monoclinic Ga2Ge2O7 (space group P2_1/c, #14) by HSE => calculated least direct gap 4.56 eV
triclinic NbSb2O5Cl (space group P-1, #2) by HSE => calculated least direct gap 3.59 eV, calculated band gap with spin-orbit coupling 2.87 eV
orthorhombic CdBeS2 (space group Pca2_1, #29) by HSE => calculated least direct gap 3.61 eV
monoclinic Na3Ti6O14 (space group Pm, #6) by r²SCAN => calculated least direct gap 1.41 eV
tetragonal LiMgZnGaTe4 (space group I-4, #82) by HSE06+D3 => calculated least direct gap 2.55 eV, calculated band gap with spin-orbit coupling 2.18 eV, density 4.89 g/cm³, energy above competing phases 26 meV/atom
orthorhombic BaTb2O4 (space group Pnma, #62) by HSE (remark: 4f levels left out) => calculated least direct gap 4.72 eV
monoclinic Li6Be2O5 (space group C2, #5) by r²SCAN => calculated least direct gap 6.10 eV
tetragonal AgAl5S8 (space group P-42m, #111) by HSE => calculated least direct gap 3.24 eV, calculated band gap with spin-orbit coupling 2.92 eV
double perovskite Sr2CaIrO6 by HSE => calculated least direct gap 1.96 eV
orthorhombic Hf2N2Te (space group Immm, #71) by HSEsol => calculated least direct gap 1.56 eV, calculated band gap with spin-orbit coupling 1.45 eV, density 9.10 g/cm³, energy above competing phases 17 meV/atom
orthorhombic NaInGeSe4 (space group I222, #23) by HSE => calculated least direct gap 2.21 eV, calculated band gap with spin-orbit coupling 2.21 eV
monoclinic Ba3PtZrS6 (space group Cc, #9) by HSE => calculated least direct gap 2.62 eV